We ran DFT (PBE) on a 2D slab of ordered HfSe1.5S0.5 (remark: doubtful: it includes the strain energy of another functional's geometry) and found that its energy of mixing from HfSe2 and HfS2 as such sheets is 1.742 meV/atom.